At the r2SCAN+rVV10 level, polar orthorhombic (Pca21) Hf0.5Zr0.5O2 with Ba on 3.12% of the cation sites and compensating vacancies on 1.56% of the O sites ((001) film at +1% biaxial strain, one quasi-random Zr16Hf15BaO63 cell) shows an effective CN of Ba of 7.0, a mean bond length of barium atoms of 2.606 angstrom, an effective CN of Hf of 6.6, a mean bond length of hafnium atoms of 2.135 angstrom, an effective CN of Zr of 6.6 and a mean bond length of zirconium atoms of 2.150 angstrom.
At the LC-ωPBE-D3(BJ)/SMD//B3LYP-D4 level, the aqueous oxidation of the Ge-H bond of Ge(OH)3-H by HO2⁻ (3 further explicit waters, etchant at 1 mol/L, multistep oxidation) (remark: this method missed its lab check; the change with temperature is unreliable; ωB97M-V's barriers for Ge and SiGe are far above those from measured etch rates) shows a log₁₀(k_TST/s⁻¹) per bond (80 °C, [etchant] = 1 M) of -6.6.
According to ωB97M-V//ωB97X-D3(BJ), gaseous CHClI (name: chloroiodomethyl radical) has an AIE of 7.99 eV.
At the transition-state theory on rev-vdW-DF2//r2SCAN+rVV10 level, HfI4 adsorbed on a full inhibitor layer of acetic acid (bound by AcOH → C2H3O2* + ½ H2; 7.6 per nm²) on Ru (0001), bare (1.57 nm² supercell, gas pressure 10 Pa) (remark: not checked against measurements; with estimated vibrations) shows a common logarithm of the fraction of sites occupied by the intact molecule at equilibrium at 250 °C, disregarding reactions of -10.9.
According to LAK on r2SCAN geometries, an In atom (bonded to 5 O at 2.04 to 2.29 Å) in amorphous In-Ga-Zn-O (In:Ga:Zn = 4:1:1) (undefected host, quenched structure no. 4) (remark: such values missed their lab check, which had only other elements; a learned potential made the glass; the sign means little, as η is near 1) has a nuclear quadrupole interaction constant C_Q(¹¹⁵In) of 144 MHz.
According to ωB97M-V//r2SCAN+rVV10 with a CCSD(T) cluster correction, the ligand transfer F* + Si(CH3)4 → CH3* + SiF(CH3)3, which hands CH3 to a top Si atom (originally bonded to 3 O and 1 F) on a-SiO2 with 4.1 F/nm² (in-plane supercell area: 1.45 nm2) (remark: not checked against measurements; one patch of a glass that a learned potential made) has an adsorption energy E_ads prior to reaction, with negative values for exothermic adsorption of -0.51 eV, a ΔEr from isolated reactants to desorbed products of -0.19 eV, a ΔE_rxn (separated reactants → adsorbed products, before desorption) of -0.55 eV and a desorption energy of the gaseous reaction product of 0.36 eV.
According to DFT-r2SCAN, P on Al's site in CuAl2 [I4/mcm] (remark: not checked against measurements) has a formation energy relative to the most stable P site in the extreme Cu-rich limit, where a native defect has zero formation energy of 0.00 eV, a formation energy relative to the most stable P site in the extreme Al-rich limit, where a native defect has zero formation energy of 0.34 eV and a ΔEf relative to the most stable P site (midpoint chemical potentials) of 0.00 eV.
According to r2SCAN+rVV10, Gd-doped m-Hf0.5Zr0.5O2 (P21/c), 6.25 cat% Gd, with 1.56% compensating O vacancies (epitaxial constraint: polar phase (111), biaxial strain +3%, orientation of lowest energy for this phase, 1 SQS, Hf15Zr15Gd2O63) (remark: not checked against measurements) has a pseudocubic short-axis length of 5.015 angstrom, a second-longest pseudocubic lattice parameter of 5.171 angstrom and a long-axis lattice parameter of the pseudocubic cell of 5.350 angstrom.